Calculations on a native O interstitial in monoclinic ZrO₂ (charge +1, spin 1/2, about C1 symmetry, nucleus: Zr with 7 O at 2.07 to 2.27 Å, 3.25 Å from the atom with the most spin) with HSE06 (remark: this charge is never the stable one; the isotropic part lacks core polarization) yield an axial ⁹¹Zr hyperfine coupling b (A∥ = a + 2b) of -0.34 MHz. With DD-PBE0 on HSE06 geometries, we obtain for Al on Hf's site next to a vacancy of O in HfZrO4 (space group Pc) (polar orthorhombic phase, Hf and Zr in alternate (001) planes, charge +2, spin 1/2, on the O site with 2 Hf and 2 Zr at a mean 2.19 Å, about C1 symmetry, nucleus: Zr with 7 O at 2.01 to 2.36 Å, 2.36 Å from the atom with the most spin) (remark: the isotropic part lacks core polarization) an axial ⁹¹Zr hyperfine coupling b (A∥ = a + 2b) of -0.69 MHz. With r²SCAN on HSE06 geometries, we obtain for a Si vacancy defect in zircon-type ZrSiO₄ (charge -1, spin 1/2, about C1 symmetry, nucleus: Zr with 8 O at 1.95 to 2.37 Å, 4.3 Å from the atom with the most spin) (remark: the state is in doubt; the isotropic part lacks core polarization; in a test radical the isotropic part was over 25% off the all-electron value) an axial ⁹¹Zr hyperfine coupling b (A∥ = a + 2b) of -0.69 MHz.